PET-MAD-S 1.6 (machine-learned potential) run on Lu2Y (R-3m) finished: shear modulus (Hill average) = 16.23 GPa, Young's modulus (Hill average) = 43.03 GPa, elastic constant C11 = 65.73 GPa, elastic constant C12 = 36.64 GPa, elastic constant C13 = 23.39 GPa, elastic constant C33 = 71.82 GPa
PET-MAD-S 1.6 (machine-learned potential) run on fcc palladium finished: shear modulus (Hill average) = 39.28 GPa, Young's modulus (Hill average) = 109.6 GPa, energy relative to the hcp structure = -32.65 meV/atom, Poisson's ratio (Hill average) = 0.395, longitudinal speed of sound in a polycrystal = 4.369 km/s, transverse speed of sound in a polycrystal = 1.819 km/s [experiment: shear modulus 48.3 GPa, Young's modulus 123 GPa (polycrystal, conventional grain size), Poisson's ratio 0.39 (296 K, annealed), longitudinal speed of sound 4.599 km/s (298 K, quasi-isotropic), transverse speed of sound 1900 m/s (fcc)]